Computed values

orthorhombic ZnAg2 [Fmmm] | GGA-PBEsol | density: 9.932 g/cm³ | mean distance to the nearest neighbour: 2.704 Å | lattice constant a: 4.113 Å | lattice constant b: 4.137 Å | lattice constant c: 11.05 Å | mean distance from the Ag site to its 12 nearest neighbours: 2.836 Å